Simulation summary

We ran linear response in r2SCAN on Y4ZrN5 (I4/mmm) and found that its λep is 0.40.

We ran r2SCAN, Reuss's bound at 300 K on Ti2GaC MAX phase and found that its BR (300 K, r2SCAN) is 144.9 GPa.

When Si2Se (Pmmn) is calculated with HSE06 with spin-orbit coupling, the Eg (HSE06+SOC) is 0.20 eV, the E_inv (HSE06, negative for inverted bands) is 0.20 eV and the topological bandgap Eg,topo (HSE06) is 0.00 eV.

When the (20-1) surface plane of Cu2Al2TeS3 (C2) is calculated with r2SCAN meta-GGA, the E_surf is 0.5 J/m2.

When CuBe2GaS4 (I-42m) is calculated with r2SCAN meta-GGA, the calculated electronic band gap is 2.5 eV.

We ran HSE06 hybrid DFT on CdAlBiTe (Pmn21) and found that its calculated electronic band gap is 0.8 eV.

When CuGeAsS (R3m) is calculated with HSE06 hybrid DFT, the net magnetic moment μ is 0.0 Bohr magnetons per atom.

We ran r2SCAN meta-GGA on chalcopyrite lithium indium telluride and found that its r2SCAN λep at a hole doping of 0.1 h⁺/atom is 0.68, its r2SCAN logarithmically averaged phonon energy ħω_log at a doping of 0.1 holes per atom is 3.7 meV, its superconducting critical temperature Tc at a hole doping of 0.1 per atom (anisotropic theory, r2SCAN) is 1.1 K and its superconducting Tc at 0.1 holes/atom (r2SCAN) is 1.0 K.

We ran r2SCAN meta-GGA on Li6MgIn2 (Pnnm) and found that its current spin polarisation (positive for majority spin) is 0.00 %, its minimum plasma energy ħω_p over all directions is 3.99 eV, its maximum directional plasma frequency ωp,max is 5.62 eV, its ρλ is 16.1 10⁻¹⁶ Ω m², its ρλ along the best axis is 12.5 10⁻¹⁶ Ω m² and its worst-axis ρλ product is 20.3 10⁻¹⁶ Ω m².

We ran HSE06 with spin-orbit coupling where it matters, at 300 K on RhAsS (P213) (carriers: electrons) and found that its density of states effective mass for electrons mde with the HSE06 hybrid functional is 5.92 m₀.

When Hf3ZrN4 (P-6m2) is calculated with r2SCAN meta-GGA, the volume is 12 Å³/atom.

We ran r2SCAN+rVV10 on CdAsP (I212121) and found that its net magnetic moment μ is 0.0 Bohr magnetons per atom.